Computed values

pseudobrookite iron(III) titanate
functional: GW (G₀W₀@r2SCAN)
calculated band gap: 2.9 eV
experiment: band gap 2.3 eV (pseudobrookite)

monoclinic C7H6N2 (space group No. 4)
functional: HSE06
calculated band gap: 4.2 eV